Calculated properties

* a single Pd adatom on Si(111), with one CH3 on each top Si atom, unreacted with the surface: HSE06+D3(BJ)//r2SCAN+rVV10 (remark: the same calculation in r2SCAN+rVV10 missed its lab check; may include a change of the surface itself; an atom lies within the surface; a lower structure may have been missed) binding energy against the free atom (positive if bound) 3.15 eV
* single Ti adatom on α-cristobalite SiO2(101) with 4.9 F per nm², unreacted with the surface: r2SCAN+rVV10 (remark: this method missed its lab check; rests on an intact structure that is metastable against reacting with the surface) binding energy against the free atom (positive if bound) 0.25 eV
* single Mn adatom on uncoated TiN(100), unreacted with the surface: PBEsol (remark: the same calculation in r2SCAN+rVV10 missed its lab check) binding energy against the free atom (positive if bound) 1.85 eV
* aluminum adatom on ruthenium (0001), unreacted with the surface: PBEsol (remark: the same calculation in r2SCAN+rVV10 missed its lab check) binding energy against the free atom (positive if bound) 4.50 eV